At the r2SCAN level, hexagonal ScBiO<sub>2</sub> in P6<sub>3</sub>/mmc shows a bulk modulus of 131 GPa. At the r2SCAN level, the (023) facet of orthorhombic PbY<sub>4</sub>S<sub>2</sub> in Cmcm shows a surface energy of 0.9 J/m². At the r2SCAN level, trigonal manganese(II) chloride in P-3m1 shows a magnetic moment of 0.0 μB per atom. According to DD-r2SCANH with spin-orbit coupling, orthorhombic SnSr<sub>2</sub>Se<sub>4</sub> in Ama2 has a calculated band gap of 3.3 eV. According to r2SCAN+D4, trigonal GeSiTe<sub>3</sub> in P-31m has a magnetic moment of 0.0 μB per atom. According to RPBE, In2GeTe in I-42d (compare: mixture) has a volume in RPBE of 35.52 Å³ per atom and a formation energy in RPBE of -0.175 eV per atom. According to the study of adsorption in BEEF-vdW (on RPBE's structures), the (111) facet of β-molybdenum monoboride in Cmcm has a spread of the adsorption energy of O over BEEF-vdW's ensemble of 0.17 eV, a spread of the adsorption energy of N over BEEF-vdW's ensemble of 0.22 eV and a spread of the adsorption energy of N less that of O over BEEF-vdW's ensemble of 0.15 eV. According to r2SCAN+rVV10, rhombohedral bismuth sulfide in R-3m has a density of 6.52 g/cm³, an energy above competing phases of 33 meV/atom and a cohesive energy of 3.29 eV/atom. As measured, Bi2S3 (Pnma) has a cohesive energy of 1393.7 kJ/mol, or 2.8889 eV per atom (298.15 K, enthalpy of atomisation at 298 K). As measured, Bi2S3 (bismuthinite, Pnma) has a density of 6.78 g/cm³ (natural mineral). According to r2SCAN, orthorhombic HgMg<sub>2</sub>S<sub>3</sub> in Fdd2 has an electron effective mass of 0.28 electron masses. According to DD-r2SCANH with spin-orbit coupling, tetragonal Ga<sub>2</sub>CdGeN<sub>4</sub> in I-42m has an excess of the least direct gap over the band gap by DD-r2SCANH of 0.00 eV. At the r2SCAN+U+rVV10 level, the (10-12) surface of Zn2Mo3O8 in P63mc (remark: may be polar) shows a surface energy of 1.6 J/m². At the r2SCAN+rVV10 level, the (11-20) facet of 4H-silicon carbide in P6<sub>3</sub>mc shows an ionization energy of 5.6 eV. As measured, SiC (cubic, F-43m) has an ionisation energy of 7 eV (photoemission threshold). At the r2SCAN level, the (132) facet of orthorhombic Al<sub>7</sub>Au<sub>4</sub>Y<sub>3</sub> in Immm shows a surface energy of 1.2 J/m². At the G0W0 with spin-orbit coupling level, rhombohedral AlBiO<sub>3</sub> in R3c shows a calculated band gap of 4.0 eV. At the r2SCAN level, the (0001) facet of hexagonal Nb<sub>2</sub>Ba<sub>4</sub>O<sub>9</sub> in P6<sub>3</sub>/m shows a surface energy of 0.7 J/m². According to r2SCANh, trigonal Pt<sub>8</sub>CaBa<sub>7</sub>Te<sub>8</sub>O<sub>48</sub> in P312 has a calculated band gap with spin-orbit coupling of 3.48 eV, a density of 6.65 g/cm³ and an energy above competing phases of 10 meV/atom. According to DD-r2SCANH with spin-orbit coupling, rhombohedral NaSbP<sub>2</sub>O<sub>8</sub> in R-3 has a calculated band gap of 7.0 eV. According to r2SCAN+rVV10, triclinic CsSb<sub>2</sub>S<sub>4</sub> in P-1 has a shear modulus of 13 GPa and a Young's modulus of 32 GPa. At the r2SCAN level, cubic calcium stannate (no spin) shows a density of 5.30 g/cm³ and a cohesive energy of 5.07 eV/atom. In experiments on CaSnO3 (perovskite type, Pnma), the density is 5.572 g/cm³ (X-ray cell volume). At the r2SCAN+rVV10 level, the (001) facet of monoclinic In<sub>23</sub>Se<sub>28</sub> in Cm shows a surface energy of 0.3 J/m². At the r2SCAN+rVV10 level, orthorhombic TaAgK<sub>2</sub>Te<sub>4</sub> in Fddd shows a shear modulus of 6 GPa and a Young's modulus of 15 GPa. According to r2SCAN, monoclinic V<sub>12</sub>Ag<sub>11</sub>KF<sub>72</sub> in C2/m has a volume of 14 Å³ per atom. At the r2SCAN level, a dilute Cu impurity in Heusler SnFeCo<sub>2</sub> in Fm-3m shows a heat of solution of Cu of 0.27 eV, a heat of solution of Cu at saturation of 0.27 eV, a change of volume by one atom of Cu of -3.9 Å³ and an excess of the heat at saturation over that from the element of 0.00 eV. At the PBEsol level, the (221) surface of L12 NbZn3 in Pm-3m shows a work function of 4.1 eV.